Computed values

## SiO2 [I41/amd]
BKS (force field) results
relative energy E_rel (reference: C2/c structure): -137.6 meV atom⁻¹

## β-quartz GeO2 [P6222]
DFT-PBE results
relative energy E_rel (reference: C2/c structure): 34.93 meV atom⁻¹

## Hf2N2O [C2/m]
SCAN results
remark: doubtful: it includes the strain energy of another functional's geometry
relative energy E_rel (reference: C2/c structure): 3.04 meV atom⁻¹

## R-Nb2O5
PBE+D3(BJ) results
relative energy E_rel (reference: C2/c structure): 17.01 meV atom⁻¹

## SbO2 [Fm-3m]
SevenNet-l3i5 (machine-learned potential) results
relative energy E_rel (reference: C2/c structure): 380.9 meV atom⁻¹

## ferroelectric LiTaO3 [R3c], R3c before relaxation
DFT-r2SCAN results
remark: doubtful: it includes the strain energy of another functional's geometry
relative energy E_rel (reference: C2/c structure): -67.03 meV atom⁻¹